Computed values

| Formula | Symmetry | Case | Theory | Remark | Result |
|---|---|---|---|---|---|
| monoclinic Li4SeO5 | C2/c | Nb at the Se position (Nb_Se), 1 of 4 replaced | GGA-PBEsol | doubtful: the moment doesn't fit the electron count, so bands are partly filled on this k-mesh | calculated maximum bandgap in the neighbourhood of the Fermi energy 2.768 eV; calculated energy separation between the highest filled and lowest empty states 0.000 eV |
| Rb2SnSb2 | C2/c | S substituting for Sb, 1 in 12 | r²SCANh | - | calculated maximum bandgap in the neighbourhood of the Fermi energy 0.851 eV; calculated energy separation between the highest filled and lowest empty states 0.851 eV; cell spin magnetic moment 1 Bohr magnetons; maximum atom-resolved spin moment 0.161 Bohr magnetons |